We ran PBE+D3(BJ) on W₄Se₅Te₃ [P3m1] (-1% [1-100] uniaxial strain) (remark: doubtful) and found that its electron band mass is 0.44 m_0.
When GeSc₂Se₂Te₂ [I-4m2] (+1% biaxial strain parallel to (001)) is calculated with r2SCAN, the electron band mass is 0.52 m_0.
When NaBiPb₂O₆ [P4mm] (at the lattice parameters of NaBiZr₂O₆) is calculated with r2SCAN, the electron band mass is 0.23 m_0.
We ran PBEsol on Ba2TiPbO6 [Fm-3m] and found that its electron band mass is 0.37 m_0.
We ran PBEsol on calcite-type gallium borate (-1% [1-100] uniaxial strain) and found that its electron band mass is 0.59 m_0.
When B1 calcium selenide is calculated with r2SCAN, the electron band mass is 0.40 m_0.
We ran PBE on LiHTa2O6 [R3] and found that its electron band mass is 1.52 m_0.
We ran PBE on Zn₄S₃Se [P3m1] (+1% biaxial strain parallel to (0001)) and found that its electron band mass is 0.15 m_0.